Simulation summary

Crystal	Space group	Case	Functional	Remark	Result
the aqueous oxidation of the Si-Si bond of SiHF2-SiH3 (a cluster model of silicon) by HO2⁻	-	3 further explicit waters, etchant at 1 mol/L, a second alternative to the lowest path found, multistep oxidation	LC-ωPBE-D3(BJ)/SMD//B3LYP-D4	this method missed its lab check; rough, as a constrained structure stands in for a saddle	Gibbs free energy of activation ΔG‡ at 25 °C for the greatest climb from the reactants or any previously reached minimum 75.0 kJ/mol
self-trapped-hole peroxide state (q = +2) in a-In-Ga-Zn-O with In:Ga:Zn = 1:4:1	-	on atoms within a few Å of an O site at the top of the valence band, originally bonded to Ga at 1.90 Å, Zn at 1.91 Å, Zn at 1.98 Å	DD-PBE0	a learned potential made the glass; not checked against measurements, and a related check on crystals missed; a single hole may be bound too weakly; one site in one model; includes a lasting rearrangement of the glass	effective correlation energy U_eff -0.44 eV
gas-phase reaction Si(CH3)2(N(CH3)2)2 + SiH(NH2)3 → SiH(CH3)2(N(CH3)2) + Si(NH2)3(N(CH3)2)	-	second reactant: a molecular model of a hydride on nitride; surface modeled: silicon nitride	ωB97X-D3(BJ)	-	R_Si–N (reacting bond in reactant 1) 1.73 angstrom; Si–N Mayer bond order in the first reactant (reacting bond) 1.09; Hirshfeld charge of Si in the first reactant 0.43 e; separation between the Si and H atoms of the second reactant's reacting bond 1.49 angstrom; Mayer bond order of the second reactant's reacting silicon–hydrogen bond 0.95; Hirshfeld (stockholder) charge of silicon in the second reactant 0.42 e
MoSi₂	No. 139	Pt diffusing by the vacancy mechanism, on Mo's site, paired with a vacancy of Mo, rich limits set by the pure elements or spontaneous vacancies, ignoring other compounds	optB86b-vdW on r2SCAN geometries	the same calculation in r2SCAN missed its lab check; may not be converged with the cell's size; an upper bound; diffusion in real samples may be far faster	activation energy of diffusion with equilibrium vacancies, Mo-rich 9.20 eV; activation energy of diffusion with equilibrium vacancies, Si-rich 7.82 eV